Computed values

Q: What does PBEsol+DMFT give for Ti₄SnN₂O in #187?
A: The largest local d moment surviving at long times in the paramagnet is 0.119 Bohr magnetons, the largest instantaneous d-shell magnetic moment is 1.556 Bohr magnetons and the quasiparticle mass renormalization is 1.217.